C20H22F4O6S2 in C2
functional: r2SCAN+rVV10
mean Bader atomic volume of carbon: 9.7 Å³
mean Bader atomic volume of hydrogen: 6.3 Å³
mean Bader atomic volume of oxygen: 16.6 Å³
mean Bader atomic volume of sulfur: 5.6 Å³
mean Bader atomic volume of fluorine: 15.3 Å³